Simulation summary

According to HSE06, C22H18F4I2N2S2 (P-1) has a calculated direct gap Eg^dir of 3.52 eV, a calculated Eg (with SOC) of 3.47 eV and a calculated minimum vertical band gap in the presence of SOC of 3.47 eV.
According to HSE06, Ag2PbHgCl6 (R3) has a calculated direct gap Eg^dir of 3.28 eV, a calculated Eg (with SOC) of 2.89 eV and a calculated minimum vertical band gap in the presence of SOC of 3.15 eV.
According to HSE06, ordered Mg0.5Cd0.5Te (P3m1) has a calculated direct gap Eg^dir of 2.22 eV, a calculated Eg (with SOC) of 1.93 eV and a calculated minimum vertical band gap in the presence of SOC of 1.93 eV.
At the HSE06 level, K2Y2ZrSe6 (C2/m) shows a calculated direct gap Eg^dir of 2.75 eV, a calculated Eg (with SOC) of 2.05 eV and a calculated minimum vertical band gap in the presence of SOC of 2.64 eV.
According to r2SCAN+rVV10, K3Sr3AlP4 (P63mc) has a calculated direct gap Eg^dir of 1.35 eV.
According to HSE06, K3Pu2TiS6 (C2/m) has a calculated direct gap Eg^dir of 1.95 eV.
At the HSE06 level, RbC3O3N7 (Pca21) shows a calculated direct gap Eg^dir of 3.44 eV and a calculated Eg (with SOC) of 3.44 eV.
At the HSE06 level, C32H30Cl4N4O4 (P-1) shows a calculated direct gap Eg^dir of 4.95 eV and a calculated Eg (with SOC) of 4.73 eV.
At the HSE06 level, C10H10Cl2Cr2N2O6 (P21/c) shows a calculated direct gap Eg^dir of 3.94 eV and a calculated Eg (with SOC) of 3.89 eV.
According to HSE06, BaCeAuSe3 (Cmcm) has a calculated direct gap Eg^dir of 2.30 eV.
At the HSE06 level, Ba2LaCu2NbO8 (I4/mcm) shows a calculated direct gap Eg^dir of 3.09 eV.
According to HSE06, CH3NH3SnI3 (Pm) has a calculated direct gap Eg^dir of 0.79 eV, a calculated Eg (with SOC) of 0.44 eV and a calculated minimum vertical band gap in the presence of SOC of 0.44 eV.
At the HSE06 level, YMgNpO6 (P-31c) shows a calculated direct gap Eg^dir of 2.94 eV, a calculated Eg (with SOC) of 2.61 eV and a calculated minimum vertical band gap in the presence of SOC of 2.61 eV.
At the r2SCAN+rVV10 level, Cs6Au3BrCl2 (C2/m) shows a calculated direct gap Eg^dir of 3.28 eV and a calculated Eg (with SOC) of 3.11 eV.
At the HSE06 level, RbNpH2Br8 (P-1) shows a calculated direct gap Eg^dir of 1.92 eV.
According to HSE06, C4H7NO6P2S2 (P-1) has a calculated direct gap Eg^dir of 3.97 eV and a calculated Eg (with SOC) of 3.87 eV.